First-principles data

With HSE06, we obtain for YCr2O6 (P-31m, no. 162) a largest atomic spin magnetic moment of 1.893 μB.
Calculations on the (10-11) surface of IrCo (R-3m) (6.8 Å film) with r²SCAN (remark: doubtful: this method may have relaxed the cell to another structure than the given one) yield a surface energy γ of 2.4 J m-2.
Calculations on Ta4Co3IrGe4 (R3m, no. 160) with MACE-MPA-0 (machine-learned potential) yield a mean atomic volume of 17 Å3/atom.
With SG4, we obtain for Ti12ZnSn3 (Im-3m, no. 229) a heat of formation of -0.3 eV per atom.
Calculations on Ru3NiCu3 (Fmm2, no. 42) with r²SCAN yield an electronic density of states near the Fermi level (within about 0.4 eV) of 0.965 states/eV per atom.
Calculations on Ba2Mg4Sn3Sb (P-4m2) with vdW-DF3-opt1 (remark: doubtful) yield an electronic density of states near the Fermi level (within about 0.4 eV) of 0.245 states/eV per atom.
Calculations on an antimony-on-tin substitution (Sb_Sn) in IrSn (P-3m1, no. 164) (substitution level 1/18) with r²SCAN yield an electronic density of states near the Fermi level (within about 0.4 eV) of 0.394 states/eV per atom.
Calculations on Pt4BiSb3Se4 (Cm, no. 8) with BEEF-vdW yield a ΔH_mix relative to PtSbSe (Pmn21) and PtBiSe (Pmn21) of -1.631 meV atom⁻¹.
Calculations on MgTiAu4 (P4/mmm, no. 123) with optB86b-vdW yield an electronic density of states near the Fermi level (within about 0.2 eV) of 0.762 states/eV per atom.
With r²SCAN, we obtain for a neutral H interstitial in PtPdNi4 (F-43m) (24-atom cell, from the pure elements) a defect formation enthalpy ΔHf of 0.2 eV.
Calculations on a platinum-on-copper substitution (Pt_Cu) in Co3CuAl4 (P2/m, no. 10) (substitution level 1/4) with r²SCAN yield an electronic density of states near the Fermi level (within about 0.4 eV) of 0.480 states/eV per atom.
Calculations on the (100) surface plane of β-RbCrCl3 (film thickness 6.0 Å) with PBEsol (remark: not the ground state) yield an EA of 3.0 eV.
Calculations on a neutral silicon-site vacancy (V_Si) in Ba2PtSi (R3m, no. 160) (28 atoms per supercell) with HSE06 yield an electronic density of states near the Fermi level (within about 0.4 eV) of 0.637 states/eV per atom.
Calculations on Ti3RhCo5Ir3 (P2/m) with PBEsol yield a compression modulus of 270 GPa.
With N12, we obtain for WC-type MoN (P-6m2) an electronic density of states near the Fermi level (within about 0.4 eV) of 0.598 states/eV per atom.
With AM05, we obtain for the (010) surface plane of Cs2K2OsO4 (C2/m, no. 12) (film thickness 6.4 Å) an ionisation energy of 0.7 eV.
With PBEsol, we obtain for a neutral silicon-site vacancy (V_Si) (site 1 of 2) in ordered Sn0.6Si0.4 (Imma, no. 74) (30 atoms per supercell) (remark: doubtful: a label or description may not fit the structure that was computed) an electronic density of states near the Fermi level (within about 0.4 eV) of 0.261 states/eV per atom.
Calculations on the (010) surface plane of Ta5Mo3 (C2/m, no. 12) (film thickness 8.0 Å) with HSE06 yield an electronic density of states near the Fermi level (within about 0.2 eV) of 0.637 states/eV per atom.
With r²SCAN, we obtain for the (110) surface plane of FeCoNi4 (Pmm2, no. 25) (film thickness 8.0 Å) an electronic density of states near the Fermi level (within about 0.2 eV) of 0.866 states/eV per atom, a spin polarisation near the Fermi level of -65.89 % and a largest atomic spin magnetic moment of 3.200 μB.
Calculations on a neutral tin-site vacancy (V_Sn) (5-fold site) in Sr2Pd4Sn3As (P-4m2, no. 115) (30 atoms per supercell) with r²SCAN yield an electronic density of states near the Fermi level (within about 0.4 eV) of 0.432 states/eV per atom.
With vdW-DF-cx, we obtain for the (100) surface plane of BaAg2SiSe2Te2 (C2, no. 5) (film thickness 3.7 Å) a theoretical E_gap of 2.0 eV.
Calculations on an iron-on-copper substitution (Fe_Cu) in stannite-type Cu2ZnSiTe4 (substitution level 1/8) with TM yield a total spin moment per cell of 3.005 μB and a largest atomic spin magnetic moment of 2.620 μB.
With PBEsol, we obtain for FePdSb4 (P21/c, no. 14) (remark: without LO-TO splitting) a maximum zone-center phonon frequency (no LO-TO splitting) of 291 1/cm.
With r²SCAN, we obtain for Co2NiCuAl4 (P4/mmm) an electronic density of states near the Fermi level (within about 0.4 eV) of 0.314 states/eV per atom, a spin polarisation near the Fermi level of -11.02 % and a largest atomic spin magnetic moment of 1.044 μB.